## Ag8Ge (space group I4/mmm)
DFT (r2SCAN) results
density of states within about 0.2 eV of the Fermi energy: 0.234 states/eV per atom
Hill shear modulus: 27.20 GPa
Young's modulus E in the Hill approximation: 74.85 GPa
elastic stiffness constant C11: 139.7 GPa
elastic stiffness constant C12: 68.91 GPa
elastic stiffness constant C13: 91.01 GPa

## Zn3MgSe3Te (space group P3m1)
DFT (PBEsol) results
remark: without LO-TO splitting
ω_max(Γ): 303 cm-1

## AuS2I (space group C2221)
DD-r2SCANH results
computed band gap Eg: 1.3 eV

## Co3Os2Ge (space group P-3m1)
SCAN results
net magnetization: 0.7 Bohr magnetons per atom

## Mg6La2SiGe (space group Amm2)
HISS results
computed band gap Eg: 0.0 eV

## HfTaV2O6 (space group R3), at 10 GPa
CHGNet 0.3.0 (machine-learned potential) results
cell volume per atom: 11 Å^3/atom

## GaAuCu2Se4 (space group I-42m)
PET-MAD-S 1.6 (machine-learned potential) results
cell volume per atom: 22 Å^3/atom

## VNiSrBaO6 (space group F-43m)
optB88-vdW results
density of states within about 0.2 eV of the Fermi energy: 0.170 states/eV per atom
spin polarization near EF: 71.54 %
maximum atom-resolved spin moment: 0.774 Bohr magnetons

## In6GaAlN8 (space group P3m1), +2.4% biaxial strain in the (0001) plane
PET-OMat-S (machine-learned potential) results
strain energy: 13.54 meV/atom
avg. in-plane stress (+ = tension): 5.902 GPa

## BiAgTe2 (space group I-42d)
DFT (r2SCAN) results
remark: doubtful: the cell is unstable against strain in DFT
elastic stiffness constant C11: 39.80 GPa
elastic stiffness constant C12: 34.67 GPa
elastic stiffness constant C13: 34.39 GPa
elastic stiffness constant C33: 41.65 GPa
elastic stiffness constant C44: -32.57 GPa

## Cd4MgHgSe4Te2 (space group Pmm2)
DFT (PBEsol) results
cell volume per atom: 30 Å^3/atom

## LiNbO3-type ZnGeO3, -2.4% biaxial strain in the (11-20) plane
rigid-ion Morse (force field) results
strain energy: 16.31 meV/atom
avg. in-plane stress (+ = tension): -11.93 GPa

## Rb2KCs3O6 (space group Imm2), +2.4% biaxial strain in the (001) plane
hybrid DFT (HSE06) results
computed band gap Eg: 3.1 eV

## CoVGe (space group I4mm)
DFT (r2SCAN) results
remark: without LO-TO splitting
ω_max(Γ): 301 cm-1

## Cs2GeClBr5 (space group I4mm)
PET-OMat-S (machine-learned potential) results
Hill shear modulus: 3.75 GPa
Young's modulus E in the Hill approximation: 9.68 GPa
elastic stiffness constant C11: 13.07 GPa
elastic stiffness constant C12: 4.12 GPa
elastic stiffness constant C13: 5.94 GPa
elastic stiffness constant C33: 11.62 GPa

## Zr2VAg (space group P4/mmm)
MACE-MPA-0 (machine-learned potential) results
ΔHf: 0.0 eV per atom

## Ni3Ir5 (space group I-4m2), -0.8% biaxial strain in the (001) plane
CHGNet 0.3.0 (machine-learned potential) results
strain energy: 1.007 meV/atom
avg. in-plane stress (+ = tension): -1.681 GPa

## NiNb2Sb (space group P2_1/m)
HISS results
density of states within about 0.2 eV of the Fermi energy: 0.453 states/eV per atom

## low quartz (SiO2)
PBEsol+D3(BJ) results
⟨ε∞⟩: 2.488
static refractive index n(0) averaged over directions: 1.577
signed birefringence (nε − nω): 0.010
experiment: electronic permittivity = 2.4 (α-quartz), refractive index = 1.54 (quartz, rounded), size of the birefringence = 0.009 (quartz, amethyst quartz)

## wurtzite SiGe
DFT (r2SCAN) results
bulk modulus B0: 84 GPa

## Hg7STe6 (space group I-4m2)
DFT (PBEsol) results
ΔHf: -0.1 eV per atom

## FePd4Mg5 (space group P4/mmm)
DFT (LDA) results
net magnetization: 0.2 Bohr magnetons per atom

## Mo4Hf3N7 (space group C2/m)
r2SCAN+SOC results
density of states within about 0.4 eV of the Fermi energy: 0.414 states/eV per atom

## Cd2AgCu3Si2S4Te4 (space group C2)
DFT (LDA) results
computed Eg^dir: 0.240 eV

## TlRb2PO4 (space group Imm2)
MACE-MPA-0 (machine-learned potential) results
cell volume per atom: 20 Å^3/atom

## TiLi2Na2S2O2 (space group C2/m), at 12 GPa
hybrid DFT (HSE06) results
computed band gap Eg: 0.9 eV

## Zr2SrBaO6 (space group R3m), at 15 GPa
DFT (PBEsol) results
a-axis lattice constant: 5.728 Å
c-axis length: 14.03 Å
volumetric mass density: 6.290 g cm⁻³
relative volume change: -7.626 %

## BaHgBi (space group P63/mmc)
DFT (PBEsol) results
volumetric mass density: 9.004 g cm⁻³
average nearest-neighbor distance: 3.267 Å
a-axis lattice constant: 5.287 Å
c-axis length: 8.334 Å
mean bond length between the Hg site and its 3 nearest neighbours: 3.052 Å

## IrGe4 (space group P3121)
r2SCAN+SOC results
computed band gap Eg: 0.0 eV

## ZrRuCoAl (space group F-43m)
hybrid DFT (HSE06) results
remark: doubtful
computed band gap Eg: 0.7 eV

## BiGaPt2Zr2 (space group I-42d)
DFT (PBEsol) results
orientationally averaged effective hole mass (harmonic average): 0.506 m_e
Hill shear modulus: 57.70 GPa
Young's modulus E in the Hill approximation: 152.0 GPa
elastic stiffness constant C11: 201.8 GPa
elastic stiffness constant C12: 107.6 GPa

## SC16 GaAs (space group Pa-3), +2.4% biaxial strain in the (001) plane
hybrid DFT (HSE06) results
computed band gap Eg: 0.0 eV
experiment: unstrained GaAs (F-43m): band gap = 1.42 eV (300 K, bulk)